Calculated properties

C6H24Cl6N3Sb (space group P-1) by r2SCAN+rVV10 → principal component of the electric field gradient at the antimony site -17.0 ×10²¹ V/m², EFG asymmetry (Sb) 0.24, magnitude of C_Q(Sb) 223 MHz, highest NQR transition frequency for Sb 66.1 MHz
Zn2Mn(PO4)2 (space group P21/c) by r2SCAN+U → Bader volume averaged over Zn sites 10.6 Å^3, Bader volume averaged over Mn sites 10.3 Å^3, Bader volume averaged over P sites 2.8 Å^3, Bader volume averaged over O sites 15.5 Å^3
KFeSe2O8 (space group R-3) by r2SCAN+U shifted to the HSE06 gap → photon energy at which the direct absorption coefficient reaches 1 μm⁻¹ 4.01 eV, calculated absorption onset energy minus bandgap 0.07 eV, photon energy at which the direct absorption coefficient reaches 10 μm⁻¹ 4.29 eV, α at 589 nm (direct transitions only) 0.00 per μm, maximum theoretical PV efficiency for a 0.5-micrometer-thick absorber (direct absorption only) 0.0 %
AcNaRb2Cl6 (space group P2_1/c) by r2SCAN+rVV10 → Bader volume averaged over Rb sites 28.7 Å^3, Bader volume averaged over Na sites 9.1 Å^3, Bader volume averaged over Ac sites 24.1 Å^3, Bader volume averaged over Cl sites 37.3 Å^3
Zn11AuLa (space group C2/m) by r2SCAN → DOS(E_F) (with SOC) 0.25 per eV per atom
Ba3Ag2Ge4 (space group C2/m) by r2SCAN → atomic volume 29 Å3/atom
RbSb3Se5 (space group P2_1/c) by r2SCAN+rVV10 shifted to the HSE06 gap → refractive index in the long-wavelength limit 3.12, optical permittivity ε_opt 9.75, RI at 589 nm 4.12, long-wavelength refractive-index anisotropy 0.360, birefringence at 589 nm 0.931, photon energy at which the direct absorption coefficient reaches 1 μm⁻¹ 1.79 eV
BAsSe4 (space group I-4) by HSE06 → calculated band-gap energy 1.1 eV